DFT results

Task: estimate the LDA result for ClF2K in R-3m, No. 166 (remark: doubtful: it includes the strain energy of another functional's geometry).
Answer: formation energy -1.9 eV atom⁻¹

Task: estimate the rev-vdW-DF2 result for HfZrCSe in P63mc (remark: doubtful: it includes the strain energy of another functional's geometry).
Answer: formation energy -1.3 eV atom⁻¹

Q: What does PBEsol give for SrCuF4 in I4/mcm?
A: The formation energy is -2.7 eV atom⁻¹.

Q: What does r2SCAN-L give for WRh2 in Cmcm (remark: doubtful: it includes the strain energy of another functional's geometry)?
A: The formation energy is -0.2 eV atom⁻¹.